Computed values

Q: What does RPBE ΔSCF on r2SCAN+rVV10 geometries give for a surface Ru atom (bonded to 6 Al and 4 Ru, and to S and O of the adsorbate; 0.1 Å above the adsorbate-free surface's top heavy atom) beside reacted SOCl2 (split into OS (on Al and Ru) and 2 × Cl (on Al and Ru)) on bare RuAl(110) (coverage 1.00 per nm²) (remark: its lab check passed, but had no case like this; other products may be lower)?
A: The Ru 3d5/2 CLS relative to the substrate component is 0.36 eV.